Simulation summary

The initial uptake of tetrakis(dimethylamido)molybdenum with no inhibitor on natively oxidised tungsten (modelled by amorphous WO₃ with 4.1 OH per square nanometre) against amorphous SiO₂ with 4.1 OH per square nanometre (precursor at 10 Pa) was studied in transition-state theory on HSE06-D3(BJ)//r2SCAN+rVV10 (no better than guessing on published processes) (remark: r2SCAN+rVV10 missed its lab check on sticking probabilities; first steps on ideal surfaces, not a film's selectivity; one patch of a glass that a learned potential made; the slab has a lower form; this approach missed its lab check on selectivity; uptake on SiO2 may be too high), where its log10 of the uptake rate on oxidised W over that on SiO2 (150 °C) equals 0.0, its log10 of the uptake rate on oxidised W over that on SiO2 (250 °C) equals 0.0 and its log10 of the uptake rate on oxidised W over that on SiO2 (350 °C) equals 0.0.